At the MACE-MPA-0+D3(BJ) (machine-learned potential) level, GaAl4N2P3 (I-4m2) shows a bulk modulus K of 115 GPa.
At the Stillinger-Weber (force field) level, Zn2CdHg2Se2Te3 (Cm) shows a bulk modulus K of 53 GPa.
According to MACE-MPA-0 (machine-learned potential), W2CoNi (C2/m, no. 12) has a bulk modulus K of 275 GPa.
At the SevenNet-l3i5 (machine-learned potential) level, Zr3Mn2Au (P4/mmm, no. 123) shows a bulk modulus K of 130 GPa.
At the PET-OMat-S (machine-learned potential) level, La2NiGaSi2 (Imm2, no. 44) shows a bulk modulus K of 82 GPa.
At the PBEsol level, ordered NaIn0.5Ga0.5Se2 (I-4, no. 82) shows a bulk modulus K of 26 GPa.
At the HSE06 level, Sc4Sb2PS (Cmmm, no. 65) shows a bulk modulus K of 83 GPa.
At the PET-OMAD-S (machine-learned potential) level, ordered Sr0.5Ca1.5Cd2P3 (Cm, no. 8) shows a bulk modulus K of 56 GPa.
At the PET-OMat-S (machine-learned potential) level, Nb2VMo (F-43m, no. 216) shows a bulk modulus K of 189 GPa.
According to MACE-MPA-0 (machine-learned potential), ZrTi2VN4 (R-3m, no. 166) has a bulk modulus K of 257 GPa.
At the PBEsol level, V4Al3 (I4/mmm) shows a bulk modulus K of 150 GPa.
At the PET-OMat-S (machine-learned potential) level, Y2CoGa2 (C2/m, no. 12) shows a bulk modulus K of 78 GPa.